Computed values

La3Ge2N3O4 [I-4m2] / PET-OMAD-S (machine-learned potential) / lowest zone-centre optic mode frequency (negative when imaginary) 66.96 cm^-1
HfTaTi2Si4 [Pmmm] / WC (remark: doubtful: it includes the strain energy of another functional's geometry) / enthalpy of formation -0.49 eV/atom
PtNi3AuZn3 [P-4m2, no. 115] / PBEsol (remark: doubtful: the average over energy may be far from the value at the Fermi level itself, and can even change the other way) / mean density of states in a window of roughly ±0.2 eV centred on E_F 0.668 states/eV per atom
InGaScAlS6 [R3, no. 146] / WC / volume per atom 19.7 Å3/atom
Na2VO3 [Cmc2_1, no. 36] / r2SCAN / volume per atom 13.7 Å3/atom
ordered Ta0.5Nb0.5Co2 [F-43m, no. 216], without spin polarization / AM05 / mean density of states in a window of roughly ±0.2 eV centred on E_F 1.528 states/eV per atom
ordered Ge0.25Si0.75O2 [P2/m, no. 10], -2% (010) biaxial strain / CHGNet 0.3.0 (machine-learned potential) / strain-induced change in total energy 8.615 meV/atom / ⟨σ_∥⟩ (tension positive) -8.700 GPa
Pb2CdBr6 [P3m1, no. 156] / LDA / volume per atom 30.4 Å3/atom
ordered Mg0.75Cd0.25O [Pm-3m, no. 221], +1% (001) biaxial strain / BLYP (remark: doubtful) / hole effective mass (harmonic mean over directions) 0.671 m₀
ScSbSeTe2 [P21/m], -1.5% biaxial strain in the (001) plane / r2SCAN+D3(BJ) / volume per atom 29.7 Å3/atom
Pb3C2Ge [Imm2, no. 44] / MACE-MPA-0 (machine-learned potential) / Hill-averaged shear modulus G_H 25.60 GPa / isotropic Young's modulus in the Voigt–Reuss–Hill (VRH) scheme 67.22 GPa
MnFePt6 [I4/mmm, no. 139] / MACE-MPA-0 (machine-learned potential) / enthalpy of formation -0.29 eV/atom
Rb2AgMnF6 [Fm-3m, no. 225], uniaxial [111] strain of -1.6% / vdW-DF-cx / mean density of states in a window of roughly ±0.2 eV centred on E_F 0.218 states/eV per atom / degree of spin polarisation around E_F 100 % / maximum spin magnetic moment on a single atom 3.663 μB
InAl2PAs2 [Imm2, no. 44], +2.4% (010) biaxial strain / PBE / distance from P to its farthest first-shell neighbor 2.612 angstrom / ε_⊥ (normal to the (010) plane) -1.304 %
ScNbNi2 [Pm, no. 6], uniaxial [100] strain of +2.4% / r2SCAN+rVV10 / mean density of states in a window of roughly ±0.2 eV centred on E_F 0.670 states/eV per atom / average Fermi velocity 2.203 10⁵ m/s
La3InSi [Pm-3m, no. 221] / PBE / mean density of states in a window of roughly ±0.2 eV centred on E_F 1.120 states/eV per atom / Hill-averaged shear modulus G_H 20.94 GPa / isotropic Young's modulus in the Voigt–Reuss–Hill (VRH) scheme 52.89 GPa / C11 90.62 GPa / C12 10.52 GPa / C44 13.14 GPa